First-principles data

formula	space group	case	functional	remark	result
ordered Ge₀.₂₅Si₀.₇₅	P4̄m2, tetragonal	vanadium-on-silicon substitution, at the 2g position of the ordered alloy, a site surrounded by 2 Si and 2 Ge atoms at 2.38 Å on average	r2SCAN	-	nearest-neighbour distance dNN of V (neighbour: Si), charge 0 2.45 Å; V dopant offset from the lattice site at q = 0 0.00 Å; nearest-neighbour distance dNN of V (neighbour: Si), charge -1 2.44 Å; V dopant offset from the lattice site at q = -1 0.01 Å
Mo growth on Mo(110) by thermal ALD, half-cycle A: MoO₂I₂, half-cycle B: B₂H₆	-	doses: 10 Pa for 2 s then 100 Pa for 10 s, with 5 s purges	a mean-field microkinetic model on optB88-vdW//rev-vdW-DF2 (worse than guessing on published processes)	this model missed its lab check; saturation is unsure, as dense layers rebuild the surface; no growth of Mo, with solid B favoured; that may be false, as this functional puts deposition too far uphill	net Mo atom uptake per ALD cycle at 200 °C 0.00 atoms/nm²; net Mo atom uptake per ALD cycle at 300 °C 0.00 atoms/nm²; net Mo atom uptake per ALD cycle at 400 °C 0.00 atoms/nm²
beta-trisilicon tetranitride	-	Sb_Si center, relaxed off-site Sb, interstitial–vacancy-like configuration, defect charge -1	PBEsol	its small supercell probably lowers the symmetry	d(Sb–N) for the nearest N atom among the neighbours of Sb and of its original site 2.06 Å; radial force constant for the shortest Sb–N contact (counting N atoms neighbouring Sb or its unrelaxed site) 11.4 eV/Å²; interatomic distance from Sb to each of its 2nd to 3rd nearest N among the neighbours of Sb and of its original site 2.08 Å; longitudinal force constant between Sb and each of the 2nd to 3rd nearest N atoms neighboring it or its starting site 10.5 eV/Å²; distance r(Sb–N) to the 4th nearest N (counting atoms neighbouring Sb or its site before relaxation) 3.51 Å; stretching constant k(Sb–N) for the 4th nearest N among atoms neighboring Sb or its starting site -0.8 eV/Å²
atomic N adsorbed on TiN(111), with a full layer of O in the places of the next N	-	adsorbate surface density 1.08 × 10¹⁸ m⁻²	RPBE	not checked against measurements; an idealized termination; a bond of the surface opens	adsorption energy E_ads (negative = exothermic) -2.40 eV; adsorption energy relative to ½ N₂ 2.66 eV
cleavage of the Si–Si bond in the Si cluster model SiH(SiH₃)(OH)-SiH₃ by aqueous HF₂⁻	-	associative pathway, 3 additional explicit waters, etchant concentration 1 mol/L	ωB97M-V/C-PCM//B3LYP-D4	this method missed its lab check; the change with temperature is unreliable	log10(k_Eyring/s⁻¹) per bond at 80 °C with 1 mol/L etchant 2.2
underdense amorphous InGaZnO₄ of density 5.53 g/cm³	-	Ga atom (with a share of the trapped electrons; neighbours O at 1.84, 1.85 and 1.89 Å; nearest metal Zn at 2.57 Å; 1.68 Å from the defect) at an O vacancy (charge 0; the missing O was bonded to 1 In, 1 Ga and 1 Zn; nearest metals Zn at 1.4 Å, Ga at 1.7 Å, In at 1.9 Å, Zn at 2.8 Å and Zn at 3.4 Å)	r2SCAN	such values missed their lab check; a learned potential made the glass	C_Q(⁷¹Ga) 21.1 MHz; quadrupole asymmetry parameter η 0.28
aminated monoclinic-phase HfO₂(001) whose surface holds 3.8 bridging NH₂ and 3.8 bridging OH per nm²	-	etch step *Hf + *OH + HCl(g) → *Hf-Cl + H2O(g) (HCl turning OH into H2O), surface unit cell of 1.06 nm²	rev-vdW-DF2//r2SCAN+rVV10	not checked against measurements; other bonds change too; the surface is metastable, as it has a lower form	energy of the separated products relative to the separated reactants 0.74 eV; ΔE from separated reactants to adsorbed products, prior to desorption -1.19 eV; E_des of the gaseous product 1.93 eV
clean C54-TiSi₂(001)	-	surface Ti atom (bonded to 8 Si, and to S of the adsorbate; level with the adsorbate-free surface's top heavy atom) beside intact adsorbed thiophene, adsorbed at a surface density of 0.64 × 10¹⁴ per cm²	r2SCAN ΔSCF on r2SCAN+rVV10 geometries	its lab check passed, but had no case like this; the thin slab distorts; the surface is metastable, as it has a lower form	Ti 2p3/2 BE shift from the substrate signal 0.52 eV; initial-state contribution to the substrate-referenced titanium 2p3/2 binding-energy shift 0.85 eV; core-hole screening contribution to the Ti 2p3/2 BE shift relative to the substrate signal -0.33 eV
the gas-phase protolysis Pt(MeCp)(CH3)3 + N2H4 → Pt(NH2NH)(MeCp)(CH3)2 + CH4	-	-	ωB97X-D3(BJ)	-	ΔS‡(298 K, 1 bar) relative to separated reactants on the singlet surface -190.2 J/(mol K); zero-point energy correction to the activation enthalpy from separated reactants (singlet pathway) -9.1 kJ/mol
the reaction 3 Ir(acac)(CO)2(g) + 5 SiH3CH3(g) → Ir3Si5(s) + 3 CH3C(O)CHCCH2(g) + C2H4(g) + 9 CO(g) + 29/2 H2(g)	-	acac: acetylacetonate	ωB97M-V with measured sublimation enthalpies and rev-vdW-DF2's formation energy of the solid	this method missed its lab check	reaction enthalpy at 298 K 8.97 eV
(110) surface of silicon with one F atop every top-layer Si atom	-	etch step (*Si)SiF3 + F(g) → *Si• + SiF4(g) (F• breaking the last Si-Si back bond; once the site has reacted with 2 F2), surface unit cell of 1.25 nm²	r2SCAN+rVV10	-	zero-point vibrational energy correction to the overall reaction energy, separated reactants to separated products 0.04 eV
polar Pca2₁ HfO₂ with cation-site fractions of 6.25% La and 3.12% W	-	stress-free, one Hf₂₉La₂WO₆₄ SQS, homogeneous ferroelectric reversal, oxygen shifting across the cation planes via the Pbcm phase	r2SCAN+rVV10	-	average anion displacement during polarization switching, measured against the cations 0.706 Å; effective charge of an anion over its travel -2.04 e
In-Ga-Zn oxide (amorphous, 1:1:4 metal atomic ratio)	-	12 Ga atoms, non-defective cell, melt-quench realization 3	r2SCAN with semicore states	such values missed their lab check; a learned potential made the glass	mean abs(C_Q) of Ga-71 over all sites 15.2 MHz; average absolute nuclear quadrupole coupling constant (C_Q) of ⁷¹Ga for the 10 sites with 4-fold oxygen coordination 14.1 MHz
free pair of neutral phosphorus and ruthenium atoms	-	lowest-energy spin-unrestricted solution found	scalar-relativistic r2SCAN	-	⟨S^2⟩ at 0.5 Å separation 3.75; ⟨S^2⟩ at 0.6 Å separation 3.76; ⟨S^2⟩ at 0.7 Å separation 3.76; ⟨S^2⟩ at 0.8 Å separation 3.76; ⟨S^2⟩ at 0.9 Å separation 3.76; ⟨S^2⟩ at 1 Å separation 0.76
the reaction Al(CH3)ClI* → Al(CH3)Cl* + I* on Al-terminated θ-CuAl2(001)	-	-	r2SCAN+rVV10//rev-vdW-DF2	this method puts whole depositions too far uphill	reaction energy at infinite separation of the adsorbed species -0.09 eV
anatase (titanium(IV) oxide)	-	Moᵢ center	DD-RSH-CAM	a lower state may be missing; an unsure finite-size correction; this method missed its lab check on levels	emission FWHM at room temperature for electron capture in charge state +6 0.75 eV
aqueous cleavage of the Si-Si bond of Si(SiH3)(CH3)(OH)-SiH3 (a cluster model of silicon with carbon) by F⁻	-	associative pathway, 3 additional explicit waters, etchant concentration 1 mol/L	ωB97M-V/C-PCM//B3LYP-D4	this method missed its lab check	largest free energy barrier at 25 °C measured from the reactants or any preceding minimum 49.1 kJ/mol; log10(k_Eyring/s⁻¹) per bond at 25 °C with 1 mol/L etchant 4.2
NbNiGe	Pnma, orthorhombic	r2SCAN cell and atomic positions, with c > a > b	PBEsol + Boltzmann transport with a constant relaxation time	the same calculation in r2SCAN missed its lab check on Hall coefficients for a constant mean free path; so anisotropic that a polycrystal's value can lie far from the mean	initial slope dρ_H/dB of the ordinary Hall resistivity for B ∥ a at 295 K (negative if electron-like) -0.634 ×10⁻¹⁰ m³/C; initial slope dρ_H/dB of the ordinary Hall resistivity for B ∥ b at 295 K (negative if electron-like) 0.753 ×10⁻¹⁰ m³/C; ordinary weak-field Hall coefficient at 295 K with the field along the c axis (negative for electron-like carriers) -4.09 ×10⁻¹⁰ m³/C; 295 K ordinary Hall coeff. (low field, avg. over directions, − for electrons, + for holes) -1.32 ×10⁻¹⁰ m³/C
dissociation of RuF₂Cl₂⁻ into RuF₂Cl and Cl⁻ in the gas phase	-	-	ωB97M-V//ωB97X-D3(BJ)	not checked against measurements	energy of dissociation at 0 K 3.12 eV
amorphous Al₂O₃ with 7.2 OH per 100 Å² of surface	-	reaction O-H* + MoOCl4 → O-MoOCl3* + HCl at a full inhibitor layer of bis(dimethylamino)dimethylsilane (bound by SiMe2(NMe2)2 + H* → SiC4H12N* + C2H7N; 1.8 per nm²), less one molecule per cell,, 1.11 nm² surface unit cell	r2SCAN+rVV10	not checked against measurements; one patch of a glass that a learned potential made; other bonds change too; the slab has a lower form	final-state energy with products adsorbed, relative to reactants at infinite separation -1.80 eV; reaction energy to the fully separated products, referenced to the separated reactants -1.29 eV
alpha-ThSi2-type lanthanum disilicide	I4₁/amd, tetragonal	-	r2SCAN + Boltzmann transport	this method missed its lab check	phonon-limited electrical resistivity along a at 295 K 22.3 μΩ·cm; ρph along the c axis at 295 K 23.8 μΩ·cm; directionally averaged electron-phonon resistivity at 295 K 22.8 μΩ·cm
bare InP(110) following chlorine adsorption, 16.3 × 10¹⁴ cm⁻² Cl added	-	reaction 1/2 Cl2(g) → Cl(surface), surface unit cell of 1.47 nm²	r2SCAN+rVV10	this method missed its lab check on metals; a rebuilt layer, which a real surface needn't reach	cumulative average reaction energy up to this coverage, starting from zero -1.61 eV; mean ΔE_rxn from 12.2 nm⁻² up to this coverage -1.16 eV
gas-phase reaction MnCl(CO)5 → MnCl(CO)4 + CO	-	-	CCSD(T)//PBE0-D3(BJ)	-	bond dissociation enthalpy at 298 K 114.2 kJ/mol
W	Im-3m	in tension along [100], other stresses relaxed	r2SCAN	-	volume strain εV in tension at ε = 15% 5.1 %; volume strain εV in tension at ε = 17.5% 5.4 %; volume strain εV in tension at ε = 20% 5.3 %